formula; space group; system; functional; result
GaAl2N3; P3m1; P3m1 order with 33% unlike pairs; LDA; energy measured from that of the P3m1 ordering with an unlike-pair fraction of 17% 1.025 meV/atom
Ti3Nb3Al2C4; #156; -; LDA; D(E) averaged from about 0.4 eV below to about 0.4 eV above E_F 0.326 states/eV per atom